Sn$_{3}$Pb$_{3}$Si$_{2}$ (space group P3m1, no. 156) was studied in PBEsol (remark: doubtful: it includes the strain energy of another functional's geometry), where its heat of formation equals 0.3 eV/atom.